Q: What does PBEsol+D3 give for Al-site Zn (site 2 of 2) in Ga3Al2P2As3 (Cm) (1 of 6 replaced)?
A: The theoretical widest DOS gap near the Fermi level EF is 1.268 eV and the theoretical energy of the lowest unoccupied state relative to the highest occupied state is 0.000 eV.

Task: estimate the HSE result for Sn-site Ta in chalcopyrite zinc tin arsenide (I-42d) (1 of 8 replaced).
Answer: theoretical energy of the lowest unoccupied state relative to the highest occupied state 0.339 eV, total magnetization of the cell 1 Bohr magnetons and largest atomic spin magnetic moment 0.595 Bohr magnetons

Q: What does GGA-PBEsol give for a neutral missing La atom (site 3 of 5) in La12Y3In (P4/mmm) (32-atom simulation cell, with respect to the elemental phases)?
A: The energy of formation is 1.59 eV.

Q: What does GGA-PBEsol give for Ru-site Pd in Ca2RuIr3Si4 (P-4m2) (1 of 4 replaced)?
A: The energy of substitution is -0.41 eV.

Q: What does r²SCAN+rVV10 give for a (001) slab of MnSbSe2Br (Pnma) (12.7 Å thick film) (remark: not the ground state)?
A: The CBM depth below vacuum is 4.34 eV.

Q: What does DD-r²SCANH give for Rb3KZn2Ge2 (Pm)?
A: The theoretical widest DOS gap near the Fermi level EF is 1.214 eV and the theoretical energy of the lowest unoccupied state relative to the highest occupied state is 1.214 eV.

Q: What does GGA-PBEsol give for a (110) slab of MgYAuCu (F-43m) (9.5 Å thick film)?
A: The specific surface energy is 1.14 J m-2.

Q: What does GGA-PBEsol give for Cu3AgCd2Ge2Te8 (C2)?
A: The average bond length from Cu to its 4 closest atoms is 2.548 Å and the average bond length from Ag to its 4 closest atoms is 2.705 Å.